Calculated properties

Q: What does the RPA on a second structure type (on r²SCAN's orbitals) give for actinium oxyfluoride in No. 216?
A: The relative energy of the PbFCl-type phase in the random-phase approximation is 51 meV per atom and the absolute value of ΔE_RPA relative to the PbFCl structure type is 51 meV per atom.

Q: What does the RPA on a second structure type (on r²SCAN's orbitals) give for half-Heusler PtMgSb?
A: The relative energy of the PbFCl-type phase in the random-phase approximation is 194 meV per atom.

Q: What does the RPA on a second structure type (on r²SCAN's orbitals) give for half-Heusler BiPtSc?
A: The relative energy of the PbFCl-type phase in the random-phase approximation is 230 meV per atom.